First-principles data

Within WC, rhombohedral LaAl$_{4}$AgS$_{8}$ (R3m) (remark: doubtful: it includes the strain energy of another functional's geometry) is found to have a formation energy per atom of -1.19 eV atom⁻¹. monoclinic Ag$_{2}$Sb$_{2}$O$_{7}$ (C2/m) was studied in DFT-HSE06, where its formation energy per atom equals -0.61 eV atom⁻¹.